DFT results

Calculations on Ge3 O8 Si1 [P2/m] with DFT (PBEsol) yield a CBM effective mass of 0.29 m_0.

With DFT (PBEsol), we obtain for AlBiFe2O6 [R3] a calculated Eg (direct) of 0.481 eV.

Calculations on Sr2HfTiO6 [P4mm] with SevenNet-0 (machine-learned potential) yield a lowest optical phonon frequency at Γ (imaginary shown as negative) of -199.8 cm-1.

With HSE06 hybrid DFT, we obtain for Hf1 O8 Ti3 [Immm] ((001)-plane biaxial strain: +0.75%) a calculated band gap of 3.49 eV.

Calculations on a 2D sheet of Al1 Se1 with r²SCAN+SOC yield an electron affinity of 3.75 eV.

With PET-OMat-S (machine-learned potential), we obtain for Al4 Mo1 Ti1 [F222] a lowest optical phonon frequency at Γ (imaginary shown as negative) of 19.88 cm-1.

With PET-OMAD-S+D3(BJ) (machine-learned potential), we obtain for Ga4 S2 Se1 Te1 [P3m1] a compression modulus of 38 GPa.

Calculations on B1 InN with r2SCAN meta-GGA yield a calculated Eg (direct) of 1.248 eV. In the lab, InN (wurtzite, P63mc) shows a band gap of 0.67 eV (300 K).

Calculations on C2 Ta1 V1 [I4_1/amd] (uniaxially strained by +2% along [100]) with DFT (PBEsol) yield a calculated band gap of 0.00 eV.

Calculations on EuOs2Si2 [Fddd] with PBE+U yield an enthalpy of formation of -0.51 eV/atom.

With DFT (PBEsol), we obtain for CaZrTe3 [P63/mmc] (remark: doubtful: it includes the strain energy of another functional's geometry) an enthalpy of formation of -0.88 eV/atom.

With SevenNet-0 (machine-learned potential), we obtain for B2 N3 Sc1 [Cm] a volume per atom of 8.6 A^3/atom.

Calculations on Al1 Ga1 In2 N4 [P3m1] (+1.6% biaxial strain in (0001), no Poisson relaxation) with DFT (PBEsol) yield a ⟨dNN⟩ of 1.999 Å, a shortest Ga–neighbor distance in the first coordination shell of 1.937 Å and a longest Ga bond length in the first coordination shell of 2.043 Å.

With DFT-LDA, we obtain for Hf1 Se3 Te1 Zr1 [P3m1] ((0001)-plane biaxial strain: +0.5%) a N(E) within ~0.2 eV of EF of 0.194 states/eV per atom.

Calculations on a 2D sheet of S4 Ta1 W1 (uniaxial strain εyy = +2.25%, y in-plane and ⊥ shortest lattice vector) with DFT (PBE) yield a N(E) within ~0.2 eV of EF of 0.397 states/eV per atom, a ΔE vs. the undeformed cell of 5.733 meV/atom and a uniaxial membrane stress (negative in compression) of 2.679 N/m.

With DFT (PBEsol), we obtain for SrSnZr2O6 [P4/mmm] a mass density of 5.723 g/cc, a ⟨dNN⟩ of 2.231 Å, a cell length a of 4.127 Å, a length of lattice vector c of 8.260 Å and an average distance from the Sr site to its 12 nearest neighbors of 2.896 Å.